Computed values

Task: estimate the harmonic transition-state theory on RPBE//rev-vdW-DF2 result for the reaction CH3C(CH3)CHC(CH3)CH3* → Hdmpd* + H* on Ru(10-15) (Hdmpd: 2,4-dimethyl-1,3-pentadiene).
Answer: log10 of the forward rate constant in s⁻¹ (200 °C) 9.9, log10 of the forward rate constant in s⁻¹ (300 °C) 10.4, log10 of the forward rate constant in s⁻¹ (400 °C) 10.7 and log10 of the backward rate constant in s⁻¹ (300 °C, per site at unit coverages) 5.0

Q: What does harmonic transition-state theory on r2SCAN+rVV10//rev-vdW-DF2 give for the reaction cyclo[C(CH2CH3)CH2CH2CHCH]* → EtCpH* + H* on Ni/Si-terminated NiSi(010) (axes b < a < c) (EtCpH: 1-ethylcyclopentadiene) (remark: the same calculation in rev-vdW-DF2 missed its lab check on barriers)?
A: The log10 of the forward rate constant in s⁻¹ (200 °C) is 9.5, the log10 of the forward rate constant in s⁻¹ (300 °C) is 10.1, the log10 of the forward rate constant in s⁻¹ (400 °C) is 10.5 and the log10 of the backward rate constant in s⁻¹ (300 °C, per site at unit coverages) is 3.6.

Q: What does harmonic transition-state theory on RPBE//rev-vdW-DF2 give for the surface reaction SiH₃OCH(CH₂N(CH₃)₂)(CH₃)(ads) → SiH₂OCH(CH₂N(CH₃)₂)(CH₃)(ads) + H(ads) on δ-Ni₂Si(100) (Ni termination, b < a < c setting) (remark: it probably has a faster way to split)?
A: The log10 of the forward rate constant in s⁻¹ (200 °C) is 13.0, the log10 of the forward rate constant in s⁻¹ (300 °C) is 13.0, the log10 of the forward rate constant in s⁻¹ (400 °C) is 13.0, the log10 of the backward rate constant in s⁻¹ (300 °C, per site at unit coverages) is 12.6 and the log10 of the reaction probability per collision from the gas (300 °C) is 0.0.

Q: What does harmonic transition-state theory on rev-vdW-DF2 give for SiH(CH₃)₂* → SiHCH₃* + CH₃* on Ni(111) (remark: this method missed its lab check on barriers)?
A: The log10 of the forward rate constant in s⁻¹ (200 °C) is 6.1, the log10 of the forward rate constant in s⁻¹ (300 °C) is 7.2, the log10 of the forward rate constant in s⁻¹ (400 °C) is 7.9 and the log10 of the backward rate constant in s⁻¹ (300 °C, per site at unit coverages) is 6.9.

Task: estimate the harmonic transition-state theory on r2SCAN+rVV10//rev-vdW-DF2 result for the reaction SiH2N(C(CH3)(NCH(CH3)2))(CH(CH3)2)* → SiHN(C(CH3)(NCH(CH3)2))(CH(CH3)2)* + H* on Co/Si-terminated CoSi(100) (remark: the same calculation in rev-vdW-DF2 missed its lab check on barriers; the slab's lower magnetic state isn't used).
Answer: log10 of the forward rate constant in s⁻¹ (200 °C) 11.9, log10 of the forward rate constant in s⁻¹ (300 °C) 12.1, log10 of the forward rate constant in s⁻¹ (400 °C) 12.2 and log10 of the backward rate constant in s⁻¹ (300 °C, per site at unit coverages) 12.5

Task: estimate the harmonic transition-state theory on r2SCAN+rVV10//rev-vdW-DF2 result for the elementary step N₂* → 2N* on Mo(110) with an O precoverage of 10.7 × 10¹⁴ atoms/cm² (A = 1.12 nm²) (remark: the same calculation in rev-vdW-DF2 missed its lab check on clean surfaces' barriers; the layer has a lower arrangement that the search missed; the barrier may be far too high, as the path may not begin at the reactant's lowest pose; the layer rearranges into a higher form than its reference, and a lower one may exist).
Answer: log10 of the forward rate constant in s⁻¹ (200 °C) -0.4, log10 of the forward rate constant in s⁻¹ (300 °C) 1.7, log10 of the forward rate constant in s⁻¹ (400 °C) 3.1 and log10 of the reaction probability per collision from the gas (300 °C, if the layer doesn't block it) -7.6

Q: What does harmonic transition-state theory on rev-vdW-DF2 give for the elementary step BH₂OC(CH₃)(CHC(CH₃)(O))(ads) → acac(ads) + BH₂(ads) on the Rh(111) surface (acac: acetylacetonate) (remark: this method missed its lab check on barriers)?
A: The log10 of the forward rate constant in s⁻¹ (200 °C) is 6.8, the log10 of the forward rate constant in s⁻¹ (300 °C) is 7.9, the log10 of the forward rate constant in s⁻¹ (400 °C) is 8.6, the log10 of the backward rate constant in s⁻¹ (300 °C, per site at unit coverages) is 8.3 and the log10 of the reaction probability per collision from the gas (300 °C) is 0.0.

Q: What does harmonic transition-state theory on r2SCAN+rVV10//rev-vdW-DF2 give for N(CH₃)₂* decomposition to CH₃NCH₂* + H* over Mo/N-terminated β-Mo₂N(001) (remark: the same calculation in rev-vdW-DF2 missed its lab check on barriers)?
A: The log10 of the forward rate constant in s⁻¹ (200 °C) is 8.4, the log10 of the forward rate constant in s⁻¹ (300 °C) is 9.1, the log10 of the forward rate constant in s⁻¹ (400 °C) is 9.7 and the log10 of the backward rate constant in s⁻¹ (300 °C, per site at unit coverages) is 2.4.

Task: estimate the harmonic transition-state theory on rev-vdW-DF2 result for the reaction CCCC* → 2 C2* on Al-terminated Al3Ti(110) (remark: this method missed its lab check on barriers).
Answer: log10 of the forward rate constant in s⁻¹ (200 °C) 4.6, log10 of the forward rate constant in s⁻¹ (300 °C) 6.2, log10 of the forward rate constant in s⁻¹ (400 °C) 7.3 and log10 of the backward rate constant in s⁻¹ (300 °C, per site at unit coverages) 7.2

Task: estimate the harmonic transition-state theory on r2SCAN+rVV10//rev-vdW-DF2 result for the step in which adsorbed WOCl₄ and adsorbed SiCl₃ react to give adsorbed WOCl₃ and adsorbed SiCl₄ on Si-terminated tetragonal WSi₂(112) (remark: the same calculation in rev-vdW-DF2 missed its lab check on barriers; a lower path, on which other bonds change too, may exist; the barrier may be far too high, as the path may not begin at the reactant's lowest pose; further bonds break past the saddle).
Answer: log10 of the forward rate constant in s⁻¹ (200 °C, per site at unit coverages) -16.3, log10 of the forward rate constant in s⁻¹ (300 °C, per site at unit coverages) -11.3 and log10 of the forward rate constant in s⁻¹ (400 °C, per site at unit coverages) -7.7

Task: estimate the harmonic transition-state theory on optB88-vdW//rev-vdW-DF2 result for the reaction Al(C2H5)3* + ScCp2Cl* → Al(C2H5)3Cl* + ScCp2* on Al/Sc-terminated Al3Sc(111) (remark: the same calculation in rev-vdW-DF2 missed its lab check on barriers).
Answer: log10 of the forward rate constant in s⁻¹ (200 °C, per site at unit coverages) 5.3, log10 of the forward rate constant in s⁻¹ (300 °C, per site at unit coverages) 6.7, log10 of the forward rate constant in s⁻¹ (400 °C, per site at unit coverages) 7.7 and log10 of the backward rate constant in s⁻¹ (300 °C, per site at unit coverages) 10.7

Task: estimate the harmonic transition-state theory on RPBE//rev-vdW-DF2 result for the reaction PF3* → PF2* + F* on Si-terminated tetragonal MoSi2(112) (remark: the reactant is unbound in this method, so this means little).
Answer: log10 of the forward rate constant in s⁻¹ (200 °C) 12.2, log10 of the forward rate constant in s⁻¹ (300 °C) 12.2 and log10 of the forward rate constant in s⁻¹ (400 °C) 12.3

Q: What does harmonic transition-state theory on optB88-vdW//rev-vdW-DF2 give for the bond scission of adsorbed CHCHCCH that gives CHCCHC* and H* on copper (111) (remark: the same calculation in rev-vdW-DF2 missed its lab check on barriers)?
A: The log10 of the forward rate constant in s⁻¹ (200 °C) is -4.0, the log10 of the forward rate constant in s⁻¹ (300 °C) is -0.9, the log10 of the forward rate constant in s⁻¹ (400 °C) is 1.2 and the log10 of the backward rate constant in s⁻¹ (300 °C, per site at unit coverages) is 7.5.

Q: What does harmonic transition-state theory on rev-vdW-DF2 give for the dissociation of adsorbed C₂H₄ into adsorbed CH₂CH and H on the Al/Rh-terminated RhAl(110) surface (remark: this method missed its lab check on barriers)?
A: The log10 of the forward rate constant in s⁻¹ (200 °C) is 6.2, the log10 of the forward rate constant in s⁻¹ (300 °C) is 7.3, the log10 of the forward rate constant in s⁻¹ (400 °C) is 8.0, the log10 of the backward rate constant in s⁻¹ (300 °C, per site at unit coverages) is 8.9 and the log10 of the reaction probability per collision from the gas (300 °C) is -0.2.

Q: What does harmonic transition-state theory on optB88-vdW//rev-vdW-DF2 give for the reaction Pt(MeCp)(CH3)* → Pt(CH3)* + (MeCp)* on Pt(111) (remark: the same calculation in rev-vdW-DF2 missed its lab check on barriers)?
A: The log10 of the forward rate constant in s⁻¹ (200 °C) is 8.1, the log10 of the forward rate constant in s⁻¹ (300 °C) is 9.0, the log10 of the forward rate constant in s⁻¹ (400 °C) is 9.7 and the log10 of the backward rate constant in s⁻¹ (300 °C, per site at unit coverages) is 7.9.

Q: What does harmonic transition-state theory on r2SCAN+rVV10//rev-vdW-DF2 give for H abstraction from adsorbed AlH₂(N(CH₃)₃), giving AlH(N(CH₃)₃)* + H*, on Al-terminated Al₃Ta(110) (remark: the same calculation in rev-vdW-DF2 missed its lab check on barriers; the saddle is mainly another motion than the bond's breaking)?
A: The log10 of the forward rate constant in s⁻¹ (200 °C) is 6.0, the log10 of the forward rate constant in s⁻¹ (300 °C) is 7.4 and the log10 of the forward rate constant in s⁻¹ (400 °C) is 8.3.

Q: What does harmonic transition-state theory on optB88-vdW//rev-vdW-DF2 give for the bond scission of adsorbed NH₂NH that gives NHNH* and H* on iridium (211) (remark: the same calculation in rev-vdW-DF2 missed its lab check on barriers)?
A: The log10 of the forward rate constant in s⁻¹ (200 °C) is 7.4, the log10 of the forward rate constant in s⁻¹ (300 °C) is 8.5, the log10 of the forward rate constant in s⁻¹ (400 °C) is 9.3 and the log10 of the backward rate constant in s⁻¹ (300 °C, per site at unit coverages) is 1.2.

Task: estimate the harmonic transition-state theory on r2SCAN+rVV10//rev-vdW-DF2 result for the reaction Ta(N(CH3)2)3(NH)* → Ta(N(CH3)2)2(NH)* + N(CH3)2* on N-terminated ε-TaN(10-11) (remark: the same calculation in rev-vdW-DF2 missed its lab check on barriers; no saddle was found on the path).
Answer: log10 of the forward rate constant in s⁻¹ (200 °C) 8.9, log10 of the forward rate constant in s⁻¹ (300 °C) 9.9, log10 of the forward rate constant in s⁻¹ (400 °C) 10.6 and log10 of the backward rate constant in s⁻¹ (300 °C, per site at unit coverages) 0.0

Q: What does harmonic transition-state theory on RPBE//rev-vdW-DF2 give for the conversion of adsorbed Ti(N(CH₃)₂)2Cl₂ and Al(CH₃)₃ species into adsorbed Ti(N(CH₃)₂)2Cl and Al(CH₃)₃Cl species on γ-TiAl(110) with Al termination (remark: the saddle is only one stage's, and another may be higher; DFT didn't follow the whole path)?
A: The log10 of the forward rate constant in s⁻¹ (200 °C, per site at unit coverages) is 8.0, the log10 of the forward rate constant in s⁻¹ (300 °C, per site at unit coverages) is 9.1, the log10 of the forward rate constant in s⁻¹ (400 °C, per site at unit coverages) is 9.9 and the log10 of the backward rate constant in s⁻¹ (300 °C, per site at unit coverages) is 6.4.

Task: estimate the harmonic transition-state theory on optB88-vdW//rev-vdW-DF2 result for the TaBr₅* + Si* -> TaBr₄* + SiBr* step on the Si-terminated TaSi₂(101̄2) slab (remark: the same calculation in rev-vdW-DF2 missed its lab check on barriers; the barrier may be far too high, as the path may not begin at the reactant's lowest pose).
Answer: log10 of the forward rate constant in s⁻¹ (200 °C, per site at unit coverages) 1.6, log10 of the forward rate constant in s⁻¹ (300 °C, per site at unit coverages) 3.6, log10 of the forward rate constant in s⁻¹ (400 °C, per site at unit coverages) 4.9 and log10 of the backward rate constant in s⁻¹ (300 °C, per site at unit coverages) -2.3

Q: What does harmonic transition-state theory on RPBE//rev-vdW-DF2 give for F atom transfer from adsorbed SiH₃F to the Si-terminated C54-TiSi₂(111) surface, leaving SiH₃* (remark: the saddle has no imaginary mode on a rigid slab)?
A: The log10 of the forward rate constant in s⁻¹ (200 °C) is 6.2, the log10 of the forward rate constant in s⁻¹ (300 °C) is 7.2, the log10 of the forward rate constant in s⁻¹ (400 °C) is 7.9, the log10 of the backward rate constant in s⁻¹ (300 °C, per site at unit coverages) is 6.7 and the log10 of the reaction probability per collision from the gas (300 °C) is -9.5.

Q: What does harmonic transition-state theory on RPBE//rev-vdW-DF2 give for SiH₂Cl* → SiH₂* + Cl* on Ru/Si-terminated RuSi(110) with the CsCl structure?
A: The log10 of the forward rate constant in s⁻¹ (200 °C) is 2.8, the log10 of the forward rate constant in s⁻¹ (300 °C) is 4.6, the log10 of the forward rate constant in s⁻¹ (400 °C) is 5.9 and the log10 of the backward rate constant in s⁻¹ (300 °C, per site at unit coverages) is 11.1.

Task: estimate the harmonic transition-state theory on optB88-vdW//rev-vdW-DF2 result for the dissociation of adsorbed CH₃CH₂CH₂CH into adsorbed CH₃CH₂CH₂C and H on the Al/Ir-terminated IrAl(110) surface (remark: the same calculation in rev-vdW-DF2 missed its lab check on barriers).
Answer: log10 of the forward rate constant in s⁻¹ (200 °C) 7.9, log10 of the forward rate constant in s⁻¹ (300 °C) 8.9, log10 of the forward rate constant in s⁻¹ (400 °C) 9.6 and log10 of the backward rate constant in s⁻¹ (300 °C, per site at unit coverages) 3.2

Q: What does harmonic transition-state theory on r2SCAN+rVV10//rev-vdW-DF2 give for the reaction Cu(dmap)2* → Cu(dmap)* + dmap* on Al-terminated θ-CuAl2(001) precovered with 5.5 CH3 per nm² (1.83 nm² cell, dmap: 1-dimethylamino-2-propoxide) (remark: the same calculation in rev-vdW-DF2 missed its lab check on clean surfaces' barriers; the surface itself rearranges; the layer rearranges into a higher form than its reference, and a lower one may exist; may be too fast, as any rise to the separated fragments isn't counted)?
A: The log10 of the forward rate constant in s⁻¹ (200 °C) is 10.0, the log10 of the forward rate constant in s⁻¹ (300 °C) is 10.4, the log10 of the forward rate constant in s⁻¹ (400 °C) is 10.7 and the log10 of the reaction probability per collision from the gas (300 °C, if the layer doesn't block it) is 0.0.

Task: estimate the harmonic transition-state theory on optB88-vdW//rev-vdW-DF2 result for CH₃CH* → CH₃* + CH* over the Si-terminated (011) facet of RhSi (MnP-type structure, b < a < c) (remark: the same calculation in rev-vdW-DF2 missed its lab check on barriers).
Answer: log10 of the forward rate constant in s⁻¹ (200 °C) -8.2, log10 of the forward rate constant in s⁻¹ (300 °C) -4.5, log10 of the forward rate constant in s⁻¹ (400 °C) -1.8 and log10 of the backward rate constant in s⁻¹ (300 °C, per site at unit coverages) -2.6

Task: estimate the harmonic transition-state theory on rev-vdW-DF2 result for the reaction HfI2* → HfI* + I* on Si-terminated HfSi(210) (axes b < c < a) (remark: this method missed its lab check on barriers).
Answer: log10 of the forward rate constant in s⁻¹ (200 °C) 2.4, log10 of the forward rate constant in s⁻¹ (300 °C) 4.3, log10 of the forward rate constant in s⁻¹ (400 °C) 5.5 and log10 of the backward rate constant in s⁻¹ (300 °C, per site at unit coverages) 13.0

Task: estimate the harmonic transition-state theory on rev-vdW-DF2 result for the reaction TiCp(NH)Cl* → TiCpCl* + NH* on N/Ti-terminated TiN(100) (remark: this method missed its lab check on barriers).
Answer: log10 of the forward rate constant in s⁻¹ (200 °C) -13.0, log10 of the forward rate constant in s⁻¹ (300 °C) -8.4, log10 of the forward rate constant in s⁻¹ (400 °C) -5.3 and log10 of the backward rate constant in s⁻¹ (300 °C, per site at unit coverages) 7.1

Q: What does harmonic transition-state theory on RPBE//rev-vdW-DF2 give for SiI₃N(CH₃)₂(ads) → N(CH₃)₂(ads) + SiI₃(ads) on TiSi(210) (Si termination, cell axes b < c < a) (remark: only an estimate, as no saddle converged; further bonds break past the saddle)?
A: The log10 of the forward rate constant in s⁻¹ (200 °C) is 1.0, the log10 of the forward rate constant in s⁻¹ (300 °C) is 3.0, the log10 of the forward rate constant in s⁻¹ (400 °C) is 4.4 and the log10 of the reaction probability per collision from the gas (300 °C) is -16.7.